DFT results

compound & symmetry & case & method & result \\
\hline
SrBi$_2$O$_4$ & C2/m & - & HSE06+D3 & volume per atom 17.2 Å^3/atom \\
Ba$_2$WO$_3$F$_4$ & Cc & (001) facet & DFT-r2SCAN & specific surface energy 0.47 J m-2 \\
NaGeN & P6$_3$mc & (11$\bar{2}$0) facet & r²SCAN+rVV10 & specific surface energy 0.95 J m-2 \\
Sm$_3$Cu$_2$Ga$_3$ & Cmcm & - & DFT-r2SCAN & density ρ 7.78 g/cc; signed distance to the hull of all other phases (positive above) 19 meV atom⁻¹; N(E$_F$) 0.66 per eV per atom \\